Simulation summary

We ran HSE06 on substitutional Pd on the Au site in AuY2Zn (P4/mmm) (1/8 substitution) and found that its electronic density of states near the Fermi level (within about 0.4 eV) is 0.493 states/eV per atom. When a neutral vacancy on the Ge sublattice (6-fold site) in Ge4Ni2Pd (R-3m) (28-atom simulation cell) is calculated with PBEsol, the electronic density of states near the Fermi level (within about 0.4 eV) is 0.377 states/eV per atom. We ran DD-r²SCANH on substitutional W on the Ti site in cubic strontium titanium trioxide (Pm-3m) (1/8 substitution) and found that its calculated width of the largest electronic gap close to EF is 2.873 eV and its calculated energy separation between the highest filled and lowest empty states is 0.000 eV. Experiment gives undoped SrTiO3 (Pm-3m) a band gap of 3.2 eV (298 K). When a neutral Ni-on-Sn antisite (6-fold site) in CuNi3Sn2Sb (Cm) (35-atom cell, from the pure elements) is calculated with HSE06 (remark: doubtful: it includes the strain energy of another functional's geometry), the E_f is 2.24 eV.